Calculations on P8Sn3Ti3 (P-6) (at 1 GPa) with DFT (PBEsol) yield a mass per unit volume of 3.882 g/cm3, a ⟨d_NN⟩ of 2.432 Å and a mean Ti-site bond distance (CN = 4) of 2.416 Å. With DFT (PBE), we obtain for GePSe3 (P21/c) a mass per unit volume of 4.307 g/cm3, a ⟨d_NN⟩ of 2.302 Å, a lattice parameter a of 6.789 Å, a length of lattice vector b of 7.752 Å, a c-axis lattice parameter of 12.00 Å and a lattice angle β of the conventional cell of 123.7 deg. Measurements on GePSe3 (amorphous) find a density of 3.9 g/cm³ (glass). With DFT (PBE), we obtain for B2 MnZn (Pm-3m) (+1.6% biaxial strain in the (001) plane) a mass per unit volume of 7.220 g/cm3, a ⟨d_NN⟩ of 2.621 Å, a shortest bond length from Zn to its first coordination sphere of 2.621 Å, a longest Zn–X distance (X = first-shell neighbor) of 2.621 Å and a strain along the (001) plane normal of -2.897 %. With DFT (PBE), we obtain for O6Si2Ti (C222) a mass per unit volume of 2.308 g/cm3, a ⟨d_NN⟩ of 1.650 Å, a lattice parameter a of 5.179 Å, a length of lattice vector b of 9.493 Å, a c-axis lattice parameter of 5.855 Å and a mean Ti-site bond distance (CN = 4) of 1.814 Å. With DFT (LDA), we obtain for InN3Sc2 (C2/m) a mass per unit volume of 5.997 g/cm3, a ⟨d_NN⟩ of 2.204 Å, a lattice parameter a of 10.54 Å, a length of lattice vector b of 3.185 Å, a c-axis lattice parameter of 9.039 Å and a lattice angle β of the conventional cell of 115.7 deg. With DFT (PBE), we obtain for Cu2SnO3 (Cc) a mass per unit volume of 5.523 g/cm3, a ⟨d_NN⟩ of 1.944 Å, a length of lattice vector b of 10.74 Å, a c-axis lattice parameter of 5.972 Å and a mean O-site bond distance (CN = 4) of 2.167 Å. With PBE+D3(BJ), we obtain for LaSe4V (P-6m2) a mass per unit volume of 5.685 g/cm3, a ⟨d_NN⟩ of 2.769 Å, a lattice parameter a of 3.923 Å, a c-axis lattice parameter of 11.08 Å and a mean La-site bond distance (CN = 6) of 2.939 Å. Calculations on As2B4NP (R3m) with DFT (PBE) yield a mass per unit volume of 4.301 g/cm3, a ⟨d_NN⟩ of 1.868 Å, a lattice parameter a of 3.201 Å, a c-axis lattice parameter of 31.08 Å and a first-shell ⟨d⟩ at the B site of 1.943 Å. With DFT (PBEsol), we obtain for Fe2OSe (R-3m) (remark: not the ground state) a mass per unit volume of 6.972 g/cm3, a ⟨d_NN⟩ of 2.216 Å, a lattice parameter a of 3.272 Å, a c-axis lattice parameter of 15.93 Å and a mean Se-site bond distance (CN = 6) of 2.567 Å. Calculations on nickel monosilicide (P6_3/mmc) (started as wurtzite) with DFT (PBE) yield a mass per unit volume of 4.648 g/cm3, a ⟨d_NN⟩ of 2.252 Å, a lattice parameter a of 3.987 Å, a c-axis lattice parameter of 4.504 Å and a shortest Ni nearest-neighbor distance of 2.252 Å. As measured, NiSi (Pnma) has a density of 5.99 g/cm³. With DFT (PBE), we obtain for CuMgO2 (Cm) a mass per unit volume of 4.127 g/cm3, a ⟨d_NN⟩ of 1.974 Å, a lattice parameter a of 11.89 Å, a length of lattice vector b of 3.266 Å, a c-axis lattice parameter of 5.630 Å and a lattice angle β of the conventional cell of 118.1 deg. Calculations on zirconium titanate (Pmn2_1) with DFT (PBE) yield a mass per unit volume of 4.732 g/cm3, a ⟨d_NN⟩ of 2.002 Å, a lattice parameter a of 3.141 Å, a length of lattice vector b of 9.540 Å, a c-axis lattice parameter of 4.756 Å and a mean Zr-site bond distance (CN = 6) of 2.101 Å. Experimentally, ZrTiO4 (orthorhombic, Pbcn) has a density of 5.15 g/cm³ (theoretical density from unit cell). Calculations on layered perovskite MoO4Sr2 with DFT (PBE) yield a mass per unit volume of 5.551 g/cm3, a ⟨d_NN⟩ of 2.147 Å, a lattice parameter a of 3.922 Å, a c-axis lattice parameter of 13.04 Å and a mean Mo-site bond distance (CN = 6) of 2.017 Å. In the lab, MoO4Sr2 (I4/mmm) shows a = 3.92, c = 12.84 Å (K2MgF4 type). Calculations on AlGa5N6 (P31m) with DFT (PBE) yield a mass per unit volume of 5.498 g/cm3, a ⟨d_NN⟩ of 1.940 Å, a lattice parameter a of 5.547 Å, a c-axis lattice parameter of 5.210 Å and a mean Ga-site bond distance (CN = 4) of 1.970 Å. Calculations on HfMoN2 (P-3m1) (P-3m1 order with 8% unlike pairs) with DFT (r2SCAN) yield a mass per unit volume of 11.46 g/cm3, a ⟨d_NN⟩ of 2.221 Å, a lattice parameter a of 2.987 Å and a c-axis lattice parameter of 17.02 Å. Calculations on magnesium hafnate (R3c) with DFT (PBE) yield a mass per unit volume of 7.195 g/cm3, a ⟨d_NN⟩ of 2.044 Å, a lattice parameter a of 5.294 Å, a c-axis lattice parameter of 14.30 Å and a mean Mg-site bond distance (CN = 3) of 2.065 Å. Calculations on AlGa2O6Sc (R-3) (R-3 order with 0% unlike pairs) with DFT (PBE) yield a mass per unit volume of 4.988 g/cm3, a ⟨d_NN⟩ of 1.939 Å, a lattice parameter a of 5.078 Å and a c-axis lattice parameter of 27.50 Å. With DFT (PBE), we obtain for HgO2Zn (P3m1) a mass per unit volume of 8.275 g/cm3, a ⟨d_NN⟩ of 2.071 Å, a lattice parameter a of 3.397 Å, a c-axis lattice parameter of 17.95 Å and a mean O-site bond distance (CN = 4) of 2.152 Å. Calculations on D022 vanadium trialuminide with DFT (PBE) yield a mass per unit volume of 3.717 g/cm3, a ⟨d_NN⟩ of 2.663 Å, a lattice parameter a of 3.766 Å, a c-axis lattice parameter of 8.310 Å and a mean V-site bond distance (CN = 12) of 2.757 Å. As measured, it has a = 3.78, c = 8.33 Å (D0_22). With DFT (PBEsol), we obtain for BBiSc3 (Pm-3m) a mass per unit volume of 5.944 g/cm3, a ⟨d_NN⟩ of 2.505 Å, a lattice parameter a of 4.627 Å and a mean Bi-site bond distance (CN = 12) of 3.272 Å. Calculations on Pb8SSe4Te3 (Pm) with r²SCAN+rVV10 yield a mass per unit volume of 8.010 g/cm3, a ⟨d_NN⟩ of 3.028 Å, a lattice parameter a of 8.950 Å, a length of lattice vector b of 4.424 Å, a c-axis lattice parameter of 12.50 Å and a lattice angle β of the conventional cell of 90.16 deg. Calculations on AgCl6InTc (R3) with rVV10 yield a mass per unit volume of 4.131 g/cm3, a ⟨d_NN⟩ of 2.481 Å, a lattice parameter a of 6.823 Å, a c-axis lattice parameter of 15.95 Å and a mean In-site bond distance (CN = 3) of 2.763 Å. Calculations on S2Se2VW (P-6m2) with PBE+D3(BJ) yield a mass per unit volume of 6.920 g/cm3, a ⟨d_NN⟩ of 2.440 Å, a lattice parameter a of 3.207 Å, a c-axis lattice parameter of 12.31 Å and a mean V-site bond distance (CN = 6) of 2.461 Å. With DFT (PBEsol), we obtain for MgCu4O5 (P63mc) a mass per unit volume of 5.280 g/cm3, a ⟨d_NN⟩ of 1.925 Å, a lattice parameter a of 3.159 Å, a c-axis lattice parameter of 26.09 Å and a mean Cu-site bond distance (CN = 4) of 1.942 Å.